gas-phase reaction VCl₄ + N₂H₄ → V(NH₂NH)Cl₃ + HCl / ωB97M-V//ωB97X-D3(BJ) (remark: this method missed its lab check on transition metals' reaction enthalpies) / enthalpy change from reactants to products at 298 K -34.2 kJ/mol / ΔG_rxn (100 °C, 1 bar) -31.3 kJ/mol / ΔG_rxn (200 °C, 1 bar) -31.0 kJ/mol / ΔG_rxn (300 °C, 1 bar) -30.9 kJ/mol / ΔG_rxn (400 °C, 1 bar) -31.1 kJ/mol
ligand-exchange pathway from WH₃Cl₃ + SiH₄ to WH₄Cl₂ + SiH₃Cl in the gas phase / ωB97M-V//ωB97X-D3(BJ) (remark: not checked against measurements) / enthalpy change from reactants to products at 298 K 16.4 kJ/mol / ΔG_rxn (100 °C, 1 bar) 6.6 kJ/mol / ΔG_rxn (200 °C, 1 bar) 3.9 kJ/mol / ΔG_rxn (300 °C, 1 bar) 1.1 kJ/mol / ΔG_rxn (400 °C, 1 bar) -1.7 kJ/mol
gas-phase ligand exchange Ti(N(CH3)2)2Cl2 + SiH2Cl2 → Ti(N(CH3)2)Cl3 + SiH2ClN(CH3)2 / r²SCAN-D4//ωB97X-D3(BJ) (remark: not checked against measurements) / enthalpy change from reactants to products at 298 K -28.4 kJ/mol
the gas-phase ligand exchange Ni(tmeda)Cl2 + SiH3N(CH3)2 → Ni(N(CH3)2)(tmeda)Cl + SiH3Cl, tmeda: tetramethylethylenediamine / PBE0-D3(BJ)//ωB97X-D3(BJ) (remark: not checked against measurements) / enthalpy change from reactants to products at 298 K 106.2 kJ/mol
protolytic ligand substitution of IrF₆(g) with (CH₃)₂NNH₂(g) that produces Ir(CH₃N(CH₃)NH)F₅(g) and releases HF(g) / ωB97M-V//ωB97X-D3(BJ) (remark: this method missed its lab check on transition metals' reaction enthalpies; spin-contaminated; strong spin-orbit coupling is left out) / enthalpy change from reactants to products at 298 K -259.7 kJ/mol / ΔG_rxn (100 °C, 1 bar) -260.2 kJ/mol / ΔG_rxn (200 °C, 1 bar) -259.7 kJ/mol / ΔG_rxn (300 °C, 1 bar) -259.3 kJ/mol / ΔG_rxn (400 °C, 1 bar) -258.9 kJ/mol
Si(CH₂)(CH₃)₃ + OH abstraction channel of the gas-phase O + Si(CH₃)₄ reaction / PW6B95-D3(BJ)//ωB97X-D3(BJ) / enthalpy change from reactants to products at 298 K -4.1 kJ/mol
gas-phase protolysis RuCp2 + PH3 → Ru(PH2)Cp + CpH / PBE0-D3(BJ)//ωB97X-D3(BJ) (remark: the same calculation in ωB97M-V missed its lab check on transition metals' reaction enthalpies) / enthalpy change from reactants to products at 298 K 244.2 kJ/mol
gas-phase reaction MoOCl4 + Si(OH)(CH3)(OSiH3)2 → Mo(OSi(CH3)(OSiH3)2)(OH)Cl4, second reactant: a molecular model of a silanol beside a methyl; surface modeled: a low-k organosilicate / PBE0-D3(BJ)//ωB97X-D3(BJ) (remark: not checked against measurements) / enthalpy change from reactants to products at 298 K 7.0 kJ/mol
gas-phase addition of Si₂H₆ to WOF₄ to form W(SiH₃O)(SiH₃)F₄ / PW6B95-D3(BJ)//ωB97X-D3(BJ) (remark: not checked against measurements) / enthalpy change from reactants to products at 298 K 2.4 kJ/mol
gas-phase protolysis MoHCp(CO)3 + HCOOH → Mo(HCOO)Cp(CO)3 + H2 / PBE0-D3(BJ)//ωB97X-D3(BJ) (remark: the same calculation in ωB97M-V missed its lab check on transition metals' reaction enthalpies) / enthalpy change from reactants to products at 298 K 31.9 kJ/mol
the gas-phase protolysis SiH2IOH + H2O → SiH2(OH)2 + HI / PW6B95-D3(BJ)//ωB97X-D3(BJ) / enthalpy change from reactants to products at 298 K -23.6 kJ/mol
gas-phase protolysis Pt(CH3)2(cod) + (CH3)2NNH2 → Pt(CH3N(CH3)NH)(CH3)(cod) + CH4, cod: 1,5-cyclooctadiene / r²SCAN-D4//ωB97X-D3(BJ) (remark: the same calculation in ωB97M-V missed its lab check on transition metals' reaction enthalpies) / enthalpy change from reactants to products at 298 K -49.3 kJ/mol
the gas-phase protolysis WOCl4 + CH3CH2OH → WO(CH3CH2O)Cl3 + HCl / r²SCAN-D4//ωB97X-D3(BJ) (remark: the same calculation in ωB97M-V missed its lab check on transition metals' reaction enthalpies) / enthalpy change from reactants to products at 298 K -37.0 kJ/mol
the gas-phase protolysis Hf(CH3O)3F + HF → Hf(CH3O)2F2 + CH3OH / r²SCAN-D4//ωB97X-D3(BJ) (remark: the same calculation in ωB97M-V missed its lab check on transition metals' reaction enthalpies) / enthalpy change from reactants to products at 298 K -46.6 kJ/mol
gas-phase protolysis RuCp2 + HBr → RuCpBr + CpH / PW6B95-D3(BJ)//ωB97X-D3(BJ) (remark: the same calculation in ωB97M-V missed its lab check on transition metals' reaction enthalpies) / enthalpy change from reactants to products at 298 K 180.1 kJ/mol
IrCl(CO)₃ + N₂O → IrOCl(CO)₃ + N₂ (O transfer, gas phase) / CCSD(T)//ωB97X-D3(BJ) (remark: the same calculation in ωB97M-V missed its lab check on transition metals' reaction enthalpies; a species has a lower, rearranged form) / enthalpy change from reactants to products at 298 K -26.5 kJ/mol
gas-phase addition Mo((CH3)3CN)2Cl2 + H2 → MoH((CH3)3CNH)((CH3)3CN)Cl2 / PBE0-D3(BJ)//ωB97X-D3(BJ) (remark: not checked against measurements) / enthalpy change from reactants to products at 298 K 9.3 kJ/mol
Nb(CH₂)(CH₃)₂Cl₂ + OH abstraction channel of the gas-phase O + Nb(CH₃)₃Cl₂ reaction / ωB97M-V//ωB97X-D3(BJ) (remark: this method missed its lab check on transition metals' reaction enthalpies; a species has a lower, rearranged form) / enthalpy change from reactants to products at 298 K -24.6 kJ/mol / ΔG_rxn (100 °C, 1 bar) -38.3 kJ/mol / ΔG_rxn (200 °C, 1 bar) -42.4 kJ/mol / ΔG_rxn (300 °C, 1 bar) -46.7 kJ/mol / ΔG_rxn (400 °C, 1 bar) -51.0 kJ/mol
gas-phase reaction Ta(NH₂)Br₄ + NH₃ → Ta(NH₂)₂Br₃ + HBr / PBE0-D3(BJ)//ωB97X-D3(BJ) (remark: the same calculation in ωB97M-V missed its lab check on transition metals' reaction enthalpies) / enthalpy change from reactants to products at 298 K 46.7 kJ/mol
ligand-exchange pathway from GaHF₂ + BH₃ to GaH₂F + BH₂F in the gas phase / ωB97M-V//ωB97X-D3(BJ) (remark: not checked against measurements) / enthalpy change from reactants to products at 298 K -63.1 kJ/mol / ΔG_rxn (100 °C, 1 bar) -66.7 kJ/mol / ΔG_rxn (200 °C, 1 bar) -67.4 kJ/mol / ΔG_rxn (300 °C, 1 bar) -68.2 kJ/mol / ΔG_rxn (400 °C, 1 bar) -68.8 kJ/mol
the gas-phase ligand exchange MoO2Br2 + In(CH3)3 → MoO2(CH3)Br + In(CH3)2Br / r²SCAN-D4//ωB97X-D3(BJ) (remark: not checked against measurements) / enthalpy change from reactants to products at 298 K -51.1 kJ/mol
the gas-phase ligand exchange TiBr4 + In(CH3)3 → Ti(CH3)Br3 + In(CH3)2Br / r²SCAN-D4//ωB97X-D3(BJ) (remark: not checked against measurements) / enthalpy change from reactants to products at 298 K -16.1 kJ/mol
the gas-phase protolysis Ir(acac)(CO)2 + (CH3)3CNH2 → Ir((CH3)3CNH)(CO)2 + Hacac, Hacac: acetylacetone (enol), acac: acetylacetonate / PW6B95-D3(BJ)//ωB97X-D3(BJ) (remark: the same calculation in ωB97M-V missed its lab check on transition metals' reaction enthalpies) / enthalpy change from reactants to products at 298 K 120.7 kJ/mol
ligand-exchange pathway from SiH(CH₂CH₃)₂(CH₃) + Zn(C₂H₅)₂ to SiH(CH₂CH₃)₃ + Zn(C₂H₅)(CH₃) in the gas phase / r²SCAN-D4//ωB97X-D3(BJ) (remark: not checked against measurements) / enthalpy change from reactants to products at 298 K -8.5 kJ/mol